Simulation summary

At the SevenNet-0 (machine-learned potential) level, Ba3HfZr2O9 (space group Cmmm) (+1.2% shear strain between [100] and [001]) shows an energy relative to the unstrained structure of 0.572 meV per atom and a τ of 1.006 GPa.